According to DFT (r2SCAN), a (1 1 0)-oriented surface of beta-bismuth oxide (top layer O, then Bi, from the bulk band edges) has an E_vac − E_VBM of 5.50 eV.
At the DFT (r2SCAN) level, the (10-1) surface of Ag3F8 (P21/c) (ending in half a plane of Ag over AgF3, from the bulk band edges) shows an E_vac − E_VBM of 8.34 eV.
According to r²SCAN+rVV10, a (1 0 1)-oriented surface of neodymium(III) telluride (Nd2Te3) (Pnma) (top layer Te, then Te and Te, from the bulk band edges) (remark: 4f levels left out) has an E_vac − E_VBM of 5.37 eV.
According to r²SCAN+rVV10, a (1 1 1)-oriented surface of RbInS2 (C2/c) (top layer In, then 2 Rb, from the bulk band edges) has an E_vac − E_VBM of 4.97 eV.